Computed values

Formula	Space group	Case	Method	Remark	Result
one Au atom on defect-free freestanding single-layer 1T-ZrS2	-	-	RPBE on r²SCAN+rVV10 geometries	not checked against measurements	permeation barrier across the sheet, referenced to the lowest-energy site 2.09 eV
amorphous In-Ga-Zn oxide (In:Ga:Zn = 3:2:1)	-	Ga atom (bonded to 5 O; 3.75 Å from the defect) at interstitial H (charge -1; as H on metal; nearest metals Ga at 1.5 Å, In at 2.3 Å, Ga at 3.4 Å, Ga at 3.7 Å and Zn at 3.8 Å)	HSE06 on r²SCAN geometries	such values missed their lab check; a learned potential made the glass; usually not the lowest form at this charge; includes a lasting rearrangement of the glass	⁷¹Ga QCC (C_Q) 13.9 MHz
RuAl	Pm-3m, #221	Ar on Ru's site near Ru on Al's site	r2SCAN	it's magnetic in only some functionals	relaxation volume in a 216-site supercell 13.8 Å³; nearest defect atom–Al distance 2.62 Å; Bader charge on the Ar point-defect atom -0.27 e
reaction MoO2(acac)2* → MoO2(acac)* + acac* on Mo(321) precovered with 9.0 NH per nm²	-	1.67 nm² cell, acac: acetylacetonate	RPBE//rev-vdW-DF2	the barrier may be far too high, as the path may not begin at the reactant's lowest pose; the surface itself rearranges; the layer rearranges into a higher form than its reference, and a lower one may exist; the search may have missed a lower arrangement of the layer; any barrier to entering the layer is left out; only an estimate, as no saddle converged	transition-state level on the energy profile, with the gas-phase reactant as zero 0.80 eV
cyclo[C(CH3)(O)CHCHCHCH]* → (MeCp)* + O* on the Pt(111) surface	-	-	rev-vdW-DF2	not checked against measurements	reaction energy at infinite separation of the adsorbed species -0.17 eV
SiH2Cl2(ads) → SiH2Cl(ads) + Cl(ads) on Si-terminated NiSi2(111) at an Cl precoverage of 8.7 nm⁻²	-	1.15 nm² cell	harmonic transition-state theory on RPBE//rev-vdW-DF2	the surface itself rearranges; the layer rearranges into a higher form than its reference, and a lower one may exist; the barrier may be too high, as the path starts above the reactants' lowest state	log10 of the reverse rate coefficient in s⁻¹ per surface site at 300 °C, for unit coverages of the reacting species 2.0
amorphous In-Ga-Zn oxide (In:Ga:Zn = 2:1:3)	-	O atom (bonded to 2 In and 1 Ga at 1.83 to 2.15 Å), defect-free, quenched sample 5	HSE06 on r²SCAN geometries	such values missed their lab check; a learned potential made the glass	C_Q (e²qQ/h) of ¹⁷O 3.48 MHz
CH3N(CH3)CH2C(CH3)O on the Ni-terminated (100) surface of δ-Ni2Si (axes b < a < c) bearing 15.3 Si atoms per nm²	-	1.05 nm² cell	optB88-vdW//rev-vdW-DF2	the same calculation in rev-vdW-DF2 missed its lab check on clean surfaces; the surface itself rearranges	energy of adsorption (negative = exothermic) -2.50 eV; change in adsorption energy relative to the clean surface (positive = weaker binding) -0.45 eV
SiO2 glass of ordinary density modelled by the bond-switching method	-	reaction Si-O + HBr → Si-Br + H-O of one molecule with one Si-O bond, at one 1.64 Å bond picked for a low transition state, with the attacked Si bonded to 4 O, and the leaving O to 2 Si at an angle of 113° to the bond	r²SCAN+rVV10	not checked against measurements; the glass is a bond-switching model	energy of the molecular precursor state relative to the gas-phase molecule plus the empty glass -0.26 eV
TiN(100) slab, initially bare, with I surface coverage of 11.2 atoms per square nanometre	-	0.71 nm² cell	r²SCAN+rVV10	a rebuilt layer, which a real surface needn't reach	mean Bader charge per added iodine atom bonded to 1 Ti -0.38 e; d(I-Ti), mean for added I bonded to 1 Ti 2.615 Å
a free-standing (101) film of 6 cation layers cut from tetragonal (P42/nmc) Hf0.5Zr0.5O2	-	indexed on a 3.6 × 3.6 × 5.2 Å cell, Hf and Zr in alternate planes, with 2 H2O taken up on each face, doped with 1 Ge for Hf per 45 Å² cell, dopants in the middle layers	one-shot HSE06 on r²SCAN+rVV10 orbitals and geometries	not checked against measurements; sensitive to the arrangement of H; the k-mesh can miss a band edge	ionisation energy at the face with the higher vacuum level before doping 7.66 eV; E_vac − E_VBM at the face with the lower vacuum level before doping 7.45 eV; electron affinity of the surface that had the higher vacuum level before doping 1.94 eV; EA of the face with the lower vacuum level before doping 1.73 eV; calculated VBM–CBM gap (counting any surface states) 5.7 eV
transition state of the gas-phase ligand exchange Co(Me-amd)2 + SiH2Cl2 → Co(Me-amd)Cl + SiH2ClN(C(CH3)(NCH3))(CH3)	-	quartet path, step 2 of 2; Me-amd: N,N'-dimethylacetamidinate	ωB97X-D3(BJ)	-	r_Si–N (bond formed during the reaction) 1.84 Å; Mayer bond order of the new Si–N bond made by the reaction 0.84
aqueous reaction of H3PO4 with NbO(OH)2-NHNbO(OH)2 (a model cluster for the oxidised surface of niobium nitride) that breaks the Nb–N bond	-	3 further explicit waters, etchant at 1 mol/L, a path on which the metal first binds the new group	ωB97M-V/C-PCM//B3LYP-D4	this method missed its lab check; includes the metal's uptake of water; the metal may hold too few waters; forms with a further bridge, which can be much lower, were left out	ΔG of the reactant complex vs. separated reactants (25 °C) -77.4 kJ mol⁻¹; G(TS1) − G(separated reactants) for Nb–O formation at 25 °C -70.4 kJ mol⁻¹; ΔG for forming the first intermediate, with the bond unbroken and a new non-water ligand on the metal, from the separate reactants at 25 °C -86.3 kJ mol⁻¹; G_rel of the 2nd TS (H transfer, 25 °C, reference: reactants at infinite separation) -58.6 kJ mol⁻¹; relative Gibbs energy ΔG of INT2 (bond uncleaved, incoming non-water group bound to the metal, 25 °C, separated reactants as zero) -128.6 kJ mol⁻¹; ΔG(separated reactants → Nb-N cleavage TS3) at 25 °C -99.3 kJ mol⁻¹
W_Si substitutional defect at the (101) twin boundary of MnP-type NiSi	-	1.98 solute atoms per nm²	LAK + Landauer transport	the same calculation in r2SCAN missed its lab check on pure metals' clean boundaries; a lower structure may exist; may not be converged	solute-induced increase in specific grain boundary resistance 0.86 fΩ m²; specific resistance (resistance × area) 2.61 fΩ m²; ⟨R⟩, average electron reflection probability 61.8 %; specific Landauer conductance (per unit area) 0.2366 ×10¹⁵ S/m²
interstitial Si inside the layer in free-standing monolayer WSi2N4	-	-	HSE06	the same atoms are lower as another defect; such values missed their lab check	(+/0) donor level above the valence band 0.64 eV; (+/0) donor level below the conduction band 2.00 eV; position of the +1/0 defect transition level relative to E_vac -4.84 eV; (0/−) acceptor level above the valence band 2.46 eV; (0/−) acceptor level below the conduction band 0.18 eV; position of the 0/-1 defect transition level relative to E_vac -3.02 eV
In-Zn-O in the amorphous phase (In:Zn at. ratio 2:1)	-	O atom (neighbours Zn at 1.93 Å (which has 4 O), Zn at 2.07 Å (3 O), In at 2.16 Å (6 O), In at 2.41 Å (6 O); 3.54 Å from the defect) at an O vacancy (charge 0; the missing O was bonded to 1 In and 2 Zn; nearest metals Zn at 1.7 Å, In at 1.8 Å, Zn at 2.4 Å, In at 3.5 Å and In at 3.5 Å)	r2SCAN	not checked against measurements; a learned potential made the glass; includes a lasting rearrangement of the glass; with the core hole its sign may differ	initial-state O 1s core-level binding energy shift relative to the O average in the defect-free film 0.18 eV; O 1s binding energy shift in the initial-state approximation, relative to the same atom without the defect 0.57 eV
Ga-Zn-O in the amorphous phase (Ga:Zn at. ratio 1:1)	-	Zn atom (bonded to 4 O and 1 H; to 4 O without the defect; 2.21 Å from the defect) at an O vacancy holding one H (charge +1; as H on metal; the missing O was bonded to 2 Ga and 1 Zn; nearest metals Ga at 1.8 Å, Ga at 1.9 Å, Zn at 2.6 Å, Zn at 2.9 Å and Ga at 3.3 Å)	HSE06 on r²SCAN geometries	such values missed their lab check; a learned potential made the glass	⁶⁷Zn quadrupole coupling constant (C_Q) 17.7 MHz
InGaZnO4	P2/m, #10	Sn_Ga-W_In associate, with its cations ordered, on the In site with 6 O neighbours at a mean 2.19 Å, net spin 1 μB at charge +3 and 2 μB at charge +2	DD-r²SCAN + one-dimensional multiphonon theory with HSE06 coupling	the same atoms are lower as another defect; the pair isn't bound at some charges; from an extrapolated curve; other routes probably dominate; such values missed their lab check badly, and real capture can be far faster	direct non-radiative multiphonon capture cross-section for electrons at 300 K, defect initially in charge state +3 9.8e-16 cm²
reaction Ru(dmpd)2(g) + 7/3 H2O(g) → Ru(s) + 11/6 Hdmpd(g) + 7/6 CO2(g) + 7/3 H2(g)	-	Hdmpd: 2,4-dimethyl-1,3-pentadiene, dmpd: 2,4-dimethylpentadienyl	ωB97M(2) with measured sublimation enthalpies	the same calculation in ωB97M-V missed its lab check	change in enthalpy on reaction, ΔH, at 298 K 0.43 eV
hydroxylated anatase TiO2(001) surface (4.7 terminal OH/nm²)	-	surface O atom (bonded to Ti; accepting an H bond from N, accepting 2 H bonds from O; 0.2 Å below the adsorbate-free surface's top heavy atom) beside reacted HNMe2 (turned into C2H8N (with H from the slab, with no bond to the surface)), coverage 0.78 per nm²	r²SCAN on r²SCAN+rVV10 geometries	the real surface's full reconstruction is left out; other products may be lower	ground-state partial charge on O from Bader analysis -1.11 e; final-state partial charge on O from Bader analysis, including the charge of the core hole -0.69 e
reaction Rh(MeCp)(chd)* → Rh(MeCp)* + chd* on Rh(111) precovered with 10.2 H per nm²	-	1.57 nm² cell, chd: 1,3-cyclohexadiene	RPBE//rev-vdW-DF2	the saddle is mainly another motion than the bond's breaking; the clean surface's value is doubtful	difference in gas-referenced transition-state energy between the covered and clean surfaces (covered − clean) 0.42 eV
Ga dangling bond (backed by three N) after O addition, near the interface of SiO2 on the polar faces of Al0.25Ga0.75N	-	0.6 Å into the Al0.25Ga0.75N from interface 1, the metal face, (0001), of Al0.25Ga0.75N against SiO2	r2SCAN	one site in one model; the site was built around H, so may be tight; a lower structure may be missing; the passivant also bonds to other atoms; not checked against measurements	oxygen binding energy (positive when bound, relative to the free atom) for a charge-conserving reaction at q = 0 4.41 eV; oxygen binding energy (positive when bound, relative to the free atom) for a charge-conserving reaction at q = -1 7.02 eV; O removal energy referenced to the free atom at E_F = (E_c + E_v)/2 of Al0.25Ga0.75N (positive if bound) 4.42 eV; E_bind(O) (isolated-atom reference, exothermic positive, E_F = E_CBM of Al0.25Ga0.75N) 6.80 eV
hydroxylated m-HfO2(-111) (2.3 terminal OH and 2.3 μ-OH per nm²)	-	band of the bend of OH bonded to two Hf (the lower in wavenumber of 2 such; 2 modes per cell) at the reacting site after the step O-H* + MoOCl4 → O-MoOCl3* + HCl, 1.3 nm² cell	PBEsol	not checked against measurements; other bonds also changed, which the equation doesn't show; the product may have lower forms; less sure, as it couples to atoms that were held; rough, from few k-points	in-plane IR intensity per cell (x + y) 580 km/mol
zinc-blende InP	F-43m	N on P's site next to P on In's site, charge +1, spin 1/2, about C3v symmetry, nucleus: In with 4 P at 2.54 to 2.61 Å, 7.05 Å from the atom with the most spin, mean of 3 alike	HSE06	this charge is never the stable one; the isotropic part lacks core polarization	Fermi contact hyperfine parameter a of ¹¹⁵In 15.5 MHz; anisotropic ¹¹⁵In hyperfine interaction constant b (A∥ = a + 2b) 1.63 MHz